Simulation summary

Pt1 S6 Se2 Sn3 (Cm, #8), at 2 GPa by HSE06@PBE -> calculated lowest direct band-gap energy E_dir 1.467 eV